Task: estimate the PBEsol result for Rb2AuCuTe2 (C2/m).
Answer: lowest ω_opt(Γ) (< 0 if imaginary) 14.67 cm⁻¹

Task: estimate the PBEsol result for ZrNiSi (P63mc).
Answer: lowest ω_opt(Γ) (< 0 if imaginary) 155.1 cm⁻¹

Q: What does PBEsol give for Pd3Ni3Ge2Si (P-62m)?
A: The lowest ω_opt(Γ) (< 0 if imaginary) is 103.2 cm⁻¹.

Task: estimate the MACE-MPA-0 (machine-learned potential) result for VNbO4 (P2/c).
Answer: lowest ω_opt(Γ) (< 0 if imaginary) 111.4 cm⁻¹